Calculated properties

With r²SCAN, we obtain for Cu₃Ag (P2₁/m) a formation enthalpy of 0.1 eV atom⁻¹.
Calculations on Pd₂CuAg₆ (C2/m) with r²SCAN yield a formation enthalpy of 0.0 eV atom⁻¹.